First-principles data

With LAK on r2SCAN geometries, we obtain for α-Ga2O3:Zr (R-3c) with Zr_Ga on 3.12% of Ga sites, 1.3×10²¹ cm⁻³ (neutral dopants in a periodic supercell, undoped r2SCAN lattice parameters, without SOC) (remark: not checked against measurements) a Fermi level above the conduction band edge of 1.205 eV.
Calculations on 3C-SiC (F-43m) with Se on 3.12% of the C sites (1.5×10²¹ cm⁻³) (periodic array of neutral dopants, at the undoped r2SCAN lattice, no spin-orbit coupling) with TASK on r2SCAN geometries (remark: not checked against measurements) yield a Fermi level above the conduction band edge (undoped host with as many electrons in jellium) of 1.041 eV.
Calculations on ZnO (P63mc) with As on 2.78% of the Zn sites (1.2×10²¹ cm⁻³) (periodic array of neutral dopants, at the undoped r2SCAN lattice, site symmetry m, no spin-orbit coupling) with r²SCAN (remark: not checked against measurements; another form is close in energy, and other methods may prefer it) yield a Fermi level above the conduction band edge (undoped host with as many electrons in jellium) of 1.222 eV.
Calculations on BP (space group F-43m) doped with Te to 2.7×10²¹ cm⁻³ (6.25% substitution of P) (neutral dopants in a periodic supercell, undoped r2SCAN lattice parameters, without SOC) with r²SCAN (remark: not checked against measurements) yield a Fermi level above the conduction band edge (undoped host with as many electrons in rigid bands) of 0.468 eV and a density of states at the Fermi level (undoped host with as many electrons in rigid bands) of 9.4e+21 per eV per cm³.
With r²SCAN, we obtain for GaSb (F-43m) with Ge replacing 1.56% of the Ga atoms (2.7×10²⁰ cm⁻³) (periodically arranged neutral impurities, cell dimensions from r2SCAN+rVV10 for the undoped crystal, no spin-orbit interaction) (remark: not checked against measurements) a Fermi level above the conduction band edge (undoped host with as many electrons in rigid bands) of 0.424 eV and a density of states at the Fermi level (undoped host with as many electrons in rigid bands) of 1.9e+21 per eV per cm³.
With HSE06 on r2SCAN geometries, we obtain for the P6₃mc phase of InN with 2.78% of its indium atoms replaced by carbon (8.9×10²⁰ cm⁻³) (supercell with periodic neutral dopants, lattice constants from r2SCAN for the undoped host, m site, no spin-orbit) (remark: not checked against measurements) a Fermi level above the conduction band edge (undoped host with as many electrons in jellium) of 1.596 eV.